According to r²SCAN, CsHgCoF6 (space group I-4m2) (bands: r2scan) has a frontier d-electron bandwidth W of 3.13 eV, a maximum hopping amplitude t_max of the frontier d bands of 0.158 eV and a spread in frontier d-orbital energies ε_d of 2.64 eV.